Simulation summary

At the r2SCAN meta-GGA level, MgCu2O3 (Pmmn) (+1% uniaxial strain along [100], other dimensions held) shows a strain energy of 0.860 meV atom⁻¹ and a uniaxial stress (+ tensile, − compressive) of 3.360 GPa. At the DFT (PBEsol) level, HfSiO4 (I41/amd) (+1% biaxial strain in the (001) plane) shows a strain energy of 2.482 meV atom⁻¹ and an average in-plane stress (tensile positive) of 3.889 GPa. At the DFT-LDA level, GaAl5As6 (Pmm2) (+1.2% biaxial strain in the (001) plane) shows a strain energy of 2.197 meV atom⁻¹ and an average in-plane stress (tensile positive) of 1.308 GPa. At the MACE-MPA-0 (machine-learned potential) level, monoclinic YWAs₃ (P2₁/m, monoclinic) ((001) in-plane biaxial strain of -0.5%) shows a strain energy of 0.124 meV atom⁻¹ and an average in-plane stress (tensile positive) of -0.134 GPa.